DFT results

At the mBJ level, cubic AlF6KTl2 (Fm-3m, No. 225) shows a calculated minimum direct gap minus fundamental gap with the modified Becke–Johnson potential of 0.00 eV. According to mBJ, orthorhombic CsCuHfSTe2 (Cmcm, No. 63) has a calculated minimum direct gap minus fundamental gap with the modified Becke–Johnson potential of 0.00 eV. At the mBJ level, tetragonal Rb4Sn9 (I4mm, No. 107) shows a calculated minimum direct gap minus fundamental gap with the modified Becke–Johnson potential of 0.14 eV. At the mBJ level, rhombohedral CuKSc2Se4 (R3m, No. 160) shows a calculated minimum direct gap minus fundamental gap with the modified Becke–Johnson potential of 0.29 eV. At the mBJ level, orthorhombic AgHgSSbSe2 (Cmc21, No. 36) shows a calculated minimum direct gap minus fundamental gap with the modified Becke–Johnson potential of 0.03 eV. According to mBJ, orthorhombic InLi3Si2Zn (Pmm2, No. 25) has a calculated minimum direct gap minus fundamental gap with the modified Becke–Johnson potential of 0.25 eV. According to mBJ, 2H-tungsten telluride has a calculated minimum direct gap minus fundamental gap with the modified Becke–Johnson potential of 0.00 eV. According to mBJ, trigonal I7SbSi (P-3, No. 147) has a calculated minimum direct gap minus fundamental gap with the modified Becke–Johnson potential of 0.04 eV. According to mBJ, LiLuTe2 (R-3m) has a calculated minimum direct gap minus fundamental gap with the modified Becke–Johnson potential of 1.31 eV. At the mBJ level, K2NiAs2 (Cmcm) shows a calculated minimum direct gap minus fundamental gap with the modified Becke–Johnson potential of 0.06 eV. At the mBJ level, orthorhombic ordered In0.75Al0.25As0.5P0.5 (Pmc21, No. 26) shows a calculated minimum direct gap minus fundamental gap with the modified Becke–Johnson potential of 0.00 eV. At the mBJ level, Rb2CuSb (Cmcm) shows a calculated minimum direct gap minus fundamental gap with the modified Becke–Johnson potential of 0.00 eV. According to mBJ, rhombohedral Cd4KP3 (R-3m, No. 166) has a calculated minimum direct gap minus fundamental gap with the modified Becke–Johnson potential of 0.00 eV. According to mBJ, hexagonal elemental silicon (P6122, No. 178) has a calculated minimum direct gap minus fundamental gap with the modified Becke–Johnson potential of 0.31 eV. At the mBJ level, orthorhombic ordered Cs0.75Na0.25Pb (Cmcm, No. 63) shows a calculated minimum direct gap minus fundamental gap with the modified Becke–Johnson potential of 0.24 eV. According to mBJ, rhombohedral BiTe3Tl3 (R3c, No. 161) has a calculated minimum direct gap minus fundamental gap with the modified Becke–Johnson potential of 0.19 eV. At the mBJ level, tetragonal I6K2Ni (P4/mnc, No. 128) shows a calculated minimum direct gap minus fundamental gap with the modified Becke–Johnson potential of 0.15 eV. At the mBJ level, trigonal LiRhSe2 (P-3m1, No. 164) shows a calculated minimum direct gap minus fundamental gap with the modified Becke–Johnson potential of 0.19 eV. According to mBJ, Cs4Pb4Sn5 (I4mm) has a calculated minimum direct gap minus fundamental gap with the modified Becke–Johnson potential of 0.07 eV. According to mBJ, tetragonal BaLi2S4Sn (I-42m, No. 121) has a calculated minimum direct gap minus fundamental gap with the modified Becke–Johnson potential of 0.00 eV. According to mBJ, trigonal Hf3Se5Te (P31m, No. 157) has a calculated minimum direct gap minus fundamental gap with the modified Becke–Johnson potential of 0.69 eV. According to mBJ, hexagonal AgCaP (P-62m, No. 189) has a calculated minimum direct gap minus fundamental gap with the modified Becke–Johnson potential of 0.00 eV. According to mBJ, orthorhombic PbS6SrZr2 (Pmc21, No. 26) has a calculated minimum direct gap minus fundamental gap with the modified Becke–Johnson potential of 0.09 eV. According to mBJ, CsBaTa2S6 (Cm) has a calculated minimum direct gap minus fundamental gap with the modified Becke–Johnson potential of 0.53 eV. According to mBJ, orthorhombic Cs4Pb2Sn7 (Imm2, No. 44) has a calculated minimum direct gap minus fundamental gap with the modified Becke–Johnson potential of 0.17 eV. At the mBJ level, tetragonal ordered Rb0.75Na0.25Au (I-4m2, No. 119) shows a calculated minimum direct gap minus fundamental gap with the modified Becke–Johnson potential of 1.15 eV. At the mBJ level, NaSbS2 (Pc) shows a calculated minimum direct gap minus fundamental gap with the modified Becke–Johnson potential of 0.03 eV. According to mBJ, orthorhombic F4FeNa2 (Cmmm, No. 65) has a calculated minimum direct gap minus fundamental gap with the modified Becke–Johnson potential of 0.11 eV. At the mBJ level, Tl3BaBr5 (P212121) shows a calculated minimum direct gap minus fundamental gap with the modified Becke–Johnson potential of 0.03 eV. At the mBJ level, Cs3SrTlPb3 (Cmc21) shows a calculated minimum direct gap minus fundamental gap with the modified Becke–Johnson potential of 0.00 eV. At the mBJ level, tetragonal KN2V (P4/nmm, No. 129) shows a calculated minimum direct gap minus fundamental gap with the modified Becke–Johnson potential of 0.00 eV. According to mBJ, rhombohedral Ga6H3P7 (R3, No. 146) has a calculated minimum direct gap minus fundamental gap with the modified Becke–Johnson potential of 0.42 eV.